Compound & Symmetry & Functional & Result \\
\hline
NaAgZnCl$_{4}$ & Imma, no. 74 & r²SCAN & conduction-band effective mass 0.36 mₑ \\
NbMnCoPt & Pmmm, no. 47 & r²SCAN & number of 4d electrons per niobium atom in filled states 4.3; band center ε_4d − E$_{F}$ of occupied Nb states -3.14 eV; number of 3d electrons per manganese atom in filled states 5.7; band center ε_3d − E$_{F}$ of occupied Mn states -2.61 eV; number of 3d electrons per cobalt atom in filled states 7.9; band center ε_3d − E$_{F}$ of occupied Co states -1.94 eV \\
Al$_{5}$Sb$_{3}$Po$_{3}$ & Pmm2, no. 25 & r2SCAN+rVV10 & effective electron mass in the a direction 0.13 mₑ; electron effective mass m$_{e}$* along the c direction 0.21 mₑ; conduction-band effective mass along b 0.34 mₑ \\
CaGaBi$_{2}$ & P4/nmm, no. 129 & r2SCAN+rVV10 & product of resistivity and electron mean free path along the least favourable axis 111 ×10⁻¹⁶ Ω m² \\